First-principles data

With rev-vdW-DF2, we obtain for the reaction HI* → H* + I* on Al-terminated Al3Ti(110) precovered with 6.4 I per nm² (1.4 nm² cell) (remark: the layer has a lower arrangement that the search missed) a d_TS(I-H), breaking bond of 1.83 Å, a rigid-slab imaginary frequency at the first-order saddle point, given as a positive number of 146 cm⁻¹, a net Bader charge of the adsorbate at the transition state of -0.35 e and a ZPE correction to E_a,fwd of -0.08 eV.